Computed values

Formula	Space group	Case	Functional	Remark	Result	experiment
Sc2VC2	C2/c	-	GGA-PBEsol	-	incompressibility 142 GPa	-
CsVS2O8	P-3	-	HSE	-	calculated HOMO-LUMO gap 3.200 eV; maximum local spin moment 1.670 μ_B	-
Ca2MgRh3 (10-10)	P6_3/mmc	9.5 Å slab	r2SCAN+rVV10	-	work function 3.05 eV	-
BaMnPF (100)	P4/nmm	7.9 Å slab	HSE	-	work function 2.69 eV	-
V5Se3S	Cm	-	HSE	-	calculated VBM–CBM gap 0.00 eV	-
Hf3Rh2NiInAl2	Cm	neutral antisite Al on the Rh sublattice (Al(Rh)), 27-atom supercell, elemental reference states	mBEEF	doubtful: it includes the strain energy of another functional's geometry	formation enthalpy 1.63 eV	-
In3Ga5P8	Amm2	neutral P vacancy (V(P)) (site 2 of 5), 32-atom supercell, elemental reference states	GGA-PBEsol	-	formation enthalpy 2.55 eV	-
α′-Ga2S3	Cc	-	HSE	-	calculated max. energy gap near E_F 2.947 eV; calculated HOMO-LUMO gap 2.947 eV	optical gap 3.44 eV (α, monoclinic)
FeCo2Ge2	Pmma	substitutional Au impurity at the Co site (Au(Co)) (11-fold site), site fraction 1/12	HSE12	-	near-Fermi-level density of states (DOS, window half-width ≈ 0.4 eV) 0.179 states/eV per atom; degree of spin polarisation around E_F 41.06 %; total magnetization of the cell 33.99 μ_B; maximum local spin moment 3.258 μ_B	-
Hg3PbTe4	Pm-3m	-	r²SCAN	-	volume 30.0 A^3/atom	-
Cd3S2Se	Immm	neutral Cd vacancy (V(Cd)) (site 2 of 2), 30 atoms per supercell	HSE	-	calculated max. energy gap near E_F 1.080 eV; calculated HOMO-LUMO gap 0.000 eV	-
SrCuPtGe2	I-4m2	(100) surface, 8.6 Å film	GGA-PBEsol	-	near-Fermi-level density of states (DOS, window half-width ≈ 0.2 eV) 0.451 states/eV per atom	-
YBiO2I2	P4mm	neutral I vacancy (V(I)) (next to 1 Bi, 8 I, 4 O and 4 Y), 24 atoms per supercell	optB86b-vdW	doubtful: the moment doesn't fit the electron count, so bands are partly filled on this k-mesh	total magnetization of the cell 0.777 μ_B; maximum local spin moment 0.053 μ_B	-
Sc3GeS2	P-3m1	-	SG4	-	near-Fermi-level density of states (DOS, window half-width ≈ 0.2 eV) 0.403 states/eV per atom	-
Sc2ZnO4	R3m	substitutional Ti impurity at the Sc site (Ti(Sc)) (4-fold site), site fraction 1/8	HSE	doubtful: the run may have ended in a false, metastable or unconverged electronic or spin state	calculated max. energy gap near E_F 3.306 eV; calculated HOMO-LUMO gap 1.355 eV	-
SrGe2	Pnma	-	evGW@r2SCAN	-	calculated max. energy gap near E_F 0.969 eV; calculated HOMO-LUMO gap 0.969 eV	-